Computed values

Crystal; Symmetry; Functional; Strongest Raman line [cm-1]; Strongest Raman line percent of area; Strongest Raman line efficiency [×10⁻⁹ per cm per sr]; Total Raman efficiency [×10⁻⁹ per cm per sr]; Mean electronic permittivity
SeS2; C2; r²SCAN+rVV10 and r²SCAN; 387; 49; 7400; 15000; 5.95
KNO2; Cm; DFT (r2SCAN); 135; 41; 120; 300; 2.05
Hg3AsS4Br; P6_3mc; DFT (r2SCAN); 255; 44; 2800; 6400; 6.56
Bi3ScO6; R-3; DFT (r2SCAN); 99; 35; 1200; 3500; 5.44
MgCdS2; I-42d; DFT (r2SCAN); 99; 42; 91; 220; 4.50
P-Cu2WS4; -; r²SCAN+rVV10 and r²SCAN; 460; 48; 1900; 4100; 5.81
CuMg2AlSe4; I-42m; DFT (r2SCAN); 167; 48; 680; 1400; 5.40
GaAlSe3; Cc; r²SCAN+rVV10 and r²SCAN; 158; 34; 2000; 5900; 6.29